Simulation summary

## Ba₂CdAs₂ [Ibam]
GGA-PBEsol results
formation enthalpy: -0.90 eV/atom